{"compound": "BaGe2S5", "space_group": "No. 227", "method": "HSE06", "electronic permittivity": 4.56, "refractive index": 2.14, "birefringence": 0.000, "reflectance below the gap": 0.131, "electronic polarisability [Å³ per formula unit]": 27.0}
{"compound": "Fe5Si3O12", "space_group": "Cc", "method": "r2SCAN+U and HSE06", "electronic permittivity": 3.88, "ionic permittivity": 14.4, "refractive index": 1.97, "birefringence": 0.005, "reflectance below the gap": 0.107, "electronic polarisability [Å³ per formula unit]": 23.7}
{"compound": "Zn5Se4S", "space_group": "P3m1", "method": "HSE06", "electronic permittivity": 5.79, "refractive index": 2.41, "birefringence": 0.021, "reflectance below the gap": 0.170, "electronic polarisability [Å³ per formula unit]": 32.5}
{"compound": "RbLiO", "space_group": "No. 62", "method": "r2SCAN", "electronic permittivity": 2.94, "ionic permittivity": 7.68, "refractive index": 1.72, "birefringence": 0.106, "reflectance below the gap": 0.069, "electronic polarisability [Å³ per formula unit]": 4.75}
{"compound": "KLi3GeO4", "space_group": "P-1", "method": "r2SCAN", "electronic permittivity": 2.76, "ionic permittivity": 5.03, "refractive index": 1.66, "birefringence": 0.011, "reflectance below the gap": 0.062, "electronic polarisability [Å³ per formula unit]": 9.03}
{"compound": "CsTmSiS4", "space_group": "No. 19", "method": "r2SCAN and r2SCAN+rVV10", "electronic permittivity": 4.33, "ionic permittivity": 4.70, "refractive index": 2.08, "birefringence": 0.206, "reflectance below the gap": 0.123, "electronic polarisability [Å³ per formula unit]": 22.8}
{"compound": "BaMg2(PO4)2", "space_group": "R-3", "method": "r2SCAN", "electronic permittivity": 2.74, "ionic permittivity": 6.07, "refractive index": 1.66, "birefringence": 0.002, "reflectance below the gap": 0.061, "electronic polarisability [Å³ per formula unit]": 13.8}
{"compound": "Ca3Sn2O7", "space_group": "No. 36", "method": "r2SCAN", "electronic permittivity": 3.74, "ionic permittivity": 9.76, "refractive index": 1.93, "birefringence": 0.017, "reflectance below the gap": 0.101, "electronic polarisability [Å³ per formula unit]": 17.8}
{"compound": "ZnAu2O4", "space_group": "No. 141", "method": "r2SCAN", "electronic permittivity": 5.57, "ionic permittivity": 2.67, "refractive index": 2.36, "birefringence": 0.582, "reflectance below the gap": 0.164, "electronic polarisability [Å³ per formula unit]": 14.3}
{"compound": "Mg3TeSe2", "space_group": "Cc", "method": "r2SCAN and r2SCAN+rVV10", "electronic permittivity": 4.54, "ionic permittivity": 2.40, "refractive index": 2.13, "birefringence": 0.003, "reflectance below the gap": 0.131, "electronic polarisability [Å³ per formula unit]": 21.9}
{"compound": "As2SeS2", "space_group": "P21/c", "method": "r2SCAN and r2SCAN+rVV10", "electronic permittivity": 8.29, "ionic permittivity": 3.55, "refractive index": 2.88, "birefringence": 0.600, "reflectance below the gap": 0.235, "electronic polarisability [Å³ per formula unit]": 20.4, "measured": "As2SeS2 (amorphous): refractive index = 2.55 (at 1550 nm)"}
{"compound": "Tm6UO12", "space_group": "No. 148", "method": "HSE06", "electronic permittivity": 3.89, "refractive index": 1.97, "birefringence": 0.053, "reflectance below the gap": 0.107, "electronic polarisability [Å³ per formula unit]": 29.8}
{"compound": "La2HfSe5", "space_group": "No. 62", "method": "r2SCAN", "electronic permittivity": 9.29, "ionic permittivity": 12.6, "refractive index": 3.05, "birefringence": 0.113, "reflectance below the gap": 0.256, "electronic polarisability [Å³ per formula unit]": 35.1}
{"compound": "ZrAsO4", "space_group": "Cm", "method": "r2SCAN", "electronic permittivity": 3.69, "ionic permittivity": 7.92, "refractive index": 1.92, "birefringence": 0.160, "reflectance below the gap": 0.099, "electronic polarisability [Å³ per formula unit]": 10.1}
{"compound": "NaMnSb", "space_group": "No. 129", "method": "r2SCAN and HSE06", "electronic permittivity": 8.44, "ionic permittivity": 4.01, "refractive index": 2.91, "birefringence": 0.387, "reflectance below the gap": 0.238, "electronic polarisability [Å³ per formula unit]": 12.6}
{"compound": "CsVO3", "space_group": "Pbcm", "method": "r2SCAN", "electronic permittivity": 3.08, "ionic permittivity": 4.20, "refractive index": 1.76, "birefringence": 0.089, "reflectance below the gap": 0.075, "electronic polarisability [Å³ per formula unit]": 9.50}
{"compound": "Ca2MgMoO6", "space_group": "No. 14", "method": "HSE06", "electronic permittivity": 4.20, "refractive index": 2.05, "birefringence": 0.031, "reflectance below the gap": 0.119, "electronic polarisability [Å³ per formula unit]": 14.2}
{"compound": "Cr2VSe4", "space_group": "No. 12", "method": "HSE06", "electronic permittivity": 10.1, "refractive index": 3.18, "birefringence": 0.243, "reflectance below the gap": 0.272, "electronic polarisability [Å³ per formula unit]": 24.7}
{"compound": "RbBe2B2O4(BO3)", "space_group": "No. 31", "method": "HSE06", "electronic permittivity": 2.38, "refractive index": 1.54, "birefringence": 0.064, "reflectance below the gap": 0.045, "electronic polarisability [Å³ per formula unit]": 11.2}
{"compound": "Mg5Te4Se", "space_group": "P3m1", "method": "HSE06", "electronic permittivity": 4.85, "refractive index": 2.20, "birefringence": 0.034, "reflectance below the gap": 0.141, "electronic polarisability [Å³ per formula unit]": 42.8}
{"compound": "SrS4O13", "space_group": "No. 15", "method": "HSE06", "electronic permittivity": 2.41, "refractive index": 1.55, "birefringence": 0.046, "reflectance below the gap": 0.047, "electronic polarisability [Å³ per formula unit]": 18.6}
{"compound": "KSb2(PO4)(SO4)2", "space_group": "No. 2", "method": "r2SCAN", "electronic permittivity": 3.02, "ionic permittivity": 11.3, "refractive index": 1.74, "birefringence": 0.128, "reflectance below the gap": 0.072, "electronic polarisability [Å³ per formula unit]": 24.7}
{"compound": "Ca2In2O5", "space_group": "No. 46", "method": "HSE06", "electronic permittivity": 3.67, "refractive index": 1.92, "birefringence": 0.014, "reflectance below the gap": 0.099, "electronic polarisability [Å³ per formula unit]": 14.3}
{"compound": "rocksalt AgCl", "space_group": "No. 225", "method": "r2SCAN", "electronic permittivity": 4.52, "ionic permittivity": 6.45, "refractive index": 2.13, "birefringence": 0.000, "reflectance below the gap": 0.130, "electronic polarisability [Å³ per formula unit]": 5.50, "measured": "electronic permittivity = 4 (NaCl type, infrared reflectivity oscillator fit), refractive index = 2.06 (halite structure, at 589 nm)"}